Computed values

Within PBEsol + transition-state theory with r2SCAN vibrations, Al5Mo (space group No. 167) (0.2 at.% Mo-rich) (remark: the same calculation in r2SCAN missed its lab check on diffusion in compounds; a lower path may exist) is found to have a diffusion activation energy Q of Al in the c direction at 300 °C (net atomic transport, not tracer) of 1.17 eV, a lg D of Al parallel to c at 100 °C, mass-transport diffusivity rather than tracer diffusivity, D in cm² s⁻¹ of -18.3, a lg D of Al parallel to c at 300 °C, mass-transport diffusivity rather than tracer diffusivity, D in cm² s⁻¹ of -12.8 and a lg D of Al parallel to c at 400 °C, mass-transport diffusivity rather than tracer diffusivity, D in cm² s⁻¹ of -11.2. OsAl (space group Pm-3m) (0.2 at.% excess Os) was studied in PBEsol + transition-state theory with r2SCAN vibrations (remark: the same calculation in r2SCAN missed its lab check on diffusion in compounds; a lower path may exist), where its -d ln D/d(1/kBT) at 300 °C, D being the net-transport (not tracer) diffusivity of Al equals 3.76 eV, its log10 of the mass-transport (non-tracer) diffusion coefficient of Al in cm²/s at 100 °C equals -57.2, its log10 of the mass-transport (non-tracer) diffusion coefficient of Al in cm²/s at 300 °C equals -39.5 and its log10 of the mass-transport (non-tracer) diffusion coefficient of Al in cm²/s at 400 °C equals -34.6. Within r2SCAN + transition-state theory with r2SCAN vibrations, niobium trialuminide (space group No. 139) (stoichiometric, D0_22 structure) (remark: this method missed its lab check on diffusion in compounds; leaves out a mechanism that could be faster; a lower path may exist) is found to have an activation energy for net-transport (non-tracer) diffusion of Al in the basal plane at 300 °C of 3.13 eV, a log10 of the mass-transport (not tracer) diffusion coefficient of Al in cm²/s at 100 °C in the basal plane of -43.3, a log10 of the mass-transport (not tracer) diffusion coefficient of Al in cm²/s at 300 °C in the basal plane of -28.5, a log10 of the mass-transport (not tracer) diffusion coefficient of Al in cm²/s at 400 °C in the basal plane of -24.4, a frequency factor D0 for net aluminum transport perpendicular to the c axis (not tracer diffusion) of 0.09 cm²/s and an activation volume for Al diffusion perpendicular to the c axis, net transport rather than tracer of 1.01 atomic volumes. Within PBEsol + transition-state theory with r2SCAN vibrations, Al3V (space group I4/mmm) (stoichiometric crystal, D022 structure) (remark: the same calculation in r2SCAN missed its lab check on diffusion in compounds; a lower path may exist) is found to have a diffusion activation energy Q of Al in the c direction at 300 °C (net atomic transport, not tracer) of 2.93 eV, a lg D of Al parallel to c at 100 °C, mass-transport diffusivity rather than tracer diffusivity, D in cm² s⁻¹ of -40.2, a lg D of Al parallel to c at 300 °C, mass-transport diffusivity rather than tracer diffusivity, D in cm² s⁻¹ of -26.4 and a lg D of Al parallel to c at 400 °C, mass-transport diffusivity rather than tracer diffusivity, D in cm² s⁻¹ of -22.6. Zr4Al3 (space group No. 191) (0.2 at.% Zr-rich) was studied in r2SCAN + transition-state theory with r2SCAN vibrations (remark: this method missed its lab check on diffusion in compounds; leaves out a mechanism that could be faster; a lower path may exist), where its activation energy for net-transport (non-tracer) diffusion of Al in the basal plane at 300 °C equals 2.39 eV, its log10 of the mass-transport (not tracer) diffusion coefficient of Al in cm²/s at 100 °C in the basal plane equals -35.7, its log10 of the mass-transport (not tracer) diffusion coefficient of Al in cm²/s at 300 °C in the basal plane equals -24.5, its log10 of the mass-transport (not tracer) diffusion coefficient of Al in cm²/s at 400 °C in the basal plane equals -21.4, its frequency factor D0 for net aluminum transport perpendicular to the c axis (not tracer diffusion) equals 0.0003 cm²/s and its activation volume for Al diffusion perpendicular to the c axis, net transport rather than tracer equals 0.64 atomic volumes. Within r2SCAN + transition-state theory with r2SCAN vibrations, Ni5Al3 (space group No. 65) (0.2 at.% Al excess, a < b) (remark: this method missed its lab check on diffusion in compounds; a lower path may exist) is found to have an Arrhenius activation energy of the a-axis net-transport diffusion coefficient (not the tracer one) of Al at 300 °C of 3.20 eV, a log10 D_Al (cm²/s) at 100 °C, ∥ a, net transport, not tracer of -46.5, a log10 D_Al (cm²/s) at 300 °C, ∥ a, net transport, not tracer of -31.4, a log10 D_Al (cm²/s) at 400 °C, ∥ a, net transport, not tracer of -27.2, an a-axis diffusion prefactor D0 for net transport of aluminum, not tracer of 0.0007 cm²/s and a ΔV* for Al diffusion ∥ a (net transport, not tracer) of 0.91 atomic volumes. Within PBEsol + transition-state theory with r2SCAN vibrations, copper dialuminide (space group No. 140) (0.2 at.% Al-rich) (remark: the same calculation in r2SCAN missed its lab check on diffusion in compounds; a lower path may exist) is found to have an activation energy for net-transport (non-tracer) diffusion of Al in the basal plane at 300 °C of 2.12 eV, a log10 of the mass-transport (not tracer) diffusion coefficient of Al in cm²/s at 100 °C in the basal plane of -28.8, a log10 of the mass-transport (not tracer) diffusion coefficient of Al in cm²/s at 300 °C in the basal plane of -19.0 and a log10 of the mass-transport (not tracer) diffusion coefficient of Al in cm²/s at 400 °C in the basal plane of -16.2. AuAl (space group P21/m) (stoichiometric crystal, cell with β = 92°) was studied in RPBE + transition-state theory with r2SCAN vibrations (remark: the same calculation in r2SCAN missed its lab check on diffusion in compounds; a lower path may exist), where its Arrhenius activation energy at 300 °C of the net-transport (not tracer) diffusivity of Al (across (001)) equals 1.48 eV, its log10 of the net-transport (not tracer) diffusivity of Al in cm²/s at 100 °C (across (001)) equals -20.5, its log10 of the net-transport (not tracer) diffusivity of Al in cm²/s at 300 °C (across (001)) equals -13.5 and its log10 of the net-transport (not tracer) diffusivity of Al in cm²/s at 400 °C (across (001)) equals -11.6.